DFT results

K1 O12 Rb3 Ta4 in Cm, #8 by DFT-LDA (remark: doubtful: it includes the strain energy of another functional's geometry) => enthalpy of mixing ΔH_mix from the C2/m end members RbTaO3 and KTaO3 0.055 meV atom⁻¹